## low-density amorphous InGaZnO$_{4}$ (5.53 g/cm³), O atom (bonded to 1 In, 1 Ga and 1 Zn; 2.77 Å from the defect) at an O vacancy holding one H (charge -1; as H on metal; the missing O was bonded to 3 In and 1 Ga; nearest metals Zn at 1.4 Å, In at 1.8 Å, In at 2.3 Å, Ga at 3.0 Å and Ga at 3.5 Å)
r2SCAN results
remark: such values missed their lab check; a learned potential made the glass; metals trap two of the electrons, and in HSE06 such forms are almost never as stable as charge +1; includes a lasting rearrangement of the glass; the sign means little, as η is near 1
¹⁷O QCC (C_Q): -5.15 MHz
asymmetry η$_{Q}$ of the quadrupole coupling tensor: 0.90